Computed values

bare GaAs(111)B-(2×2), reaction GaCl3(g) → GaCl2* + Cl* (dissociative adsorption) at two atoms of one trimer (bare As and bare As), surface cell area 1.66 nm² by r2SCAN+rVV10 -> TS distance between the Ga and As atoms that become bonded 2.90 angstrom, TS distance between the Cl and As atoms that become bonded 2.57 angstrom, transition-state interatomic distance of the Ga–Cl bond broken in the reaction 2.99 angstrom, lower limit of the transition-state imaginary frequency 110 1/cm